r²SCAN+rVV10 with HSE06 band edges predicts that Sr on Ag's site in Ag2HgI4 (P-42m) has a unpaired electrons (charge +1) of 0.00, a unpaired electrons (charge 0) of 1 and a unpaired electrons (charge -1) of 0.00.